PtSrSbAs (No. 38) by PBEsol → calculated electronic band gap 0.0 eV
La2Cu3Si (P63/mmc), (10-10) surface, 9.5 Å film by HSE06 → calculated electronic band gap 0.0 eV
TaNb4TiC6 (No. 1), neutral V_C center (next to 5 Nb and 1 Ti), cell size N_atoms = 36 by HSE06 → DOS within ~0.4 eV of EF 0.268 states/eV per atom
Hf5CrN6 (P2/m), neutral N interstitial, 24-atom cell, from the pure elements by PET-OMat-S (machine-learned potential) → formation energy 1.9 eV
Sr2NiCu (R3m), (11-20) surface, 8.3 Å film by r²SCAN+rVV10 → surface formation energy 0.8 J m-2
GaIn3P4 (No. 160), Si_P center (site 4 of 8), 1 in every 24 substituted by r2SCAN → a-axis lattice constant 4.094 Å, unit cell dimension c 80.83 Å, average distance from the impurity site to the 4 nearest atoms 2.550 Å, relative variation of the volume per atom 0.279 %
GaNb (No. 141), (001) slab, 14.8 Å thick layer by PBEsol → E_vac − EF 4.1 eV
Sn2CaS3 (No. 139), (110) slab, 8.6 Å thick layer by optB88-vdW → E_vac − E_CBM 3.4 eV
NbAu (Cmme), W substituting for Nb, 1 in 16 by PBEsol → DOS within ~0.4 eV of EF 0.611 states/eV per atom
AuNiBa6 (No. 163) by MS1 → DOS within ~0.4 eV of EF 0.904 states/eV per atom
Cu5Pd5B2 (No. 216) by HISS → DOS within ~0.4 eV of EF 0.208 states/eV per atom
GeSi6C (No. 38), neutral V_Si center (next to 1 C), 64-atom simulation cell, with respect to the elemental phases by r2SCAN → formation energy 2.1 eV
Pd6MgLiSr6 (No. 12) by HSE06 → enthalpy of formation -0.7 eV per atom
NaRbO (No. 129), (100) slab, 6.1 Å thick layer by HLE17 → E_vac − E_CBM 1.5 eV
RhCs3F6 (No. 148), neutral V_Cs center (site 1 of 2), cell size N_atoms = 30 by r2SCAN → average outward breathing displacement of the defect's nearest neighbours 0.005 Å, displacement d_max of the most displaced host atom 0.620 Å
Ta2CrB6 (P6/mmm), neutral Cr vacancy, 36-atom cell by PBEsol+SOC (remark: doubtful) → total spin moment ms of the cell 1.712 μB, maximum local spin moment 0.625 μB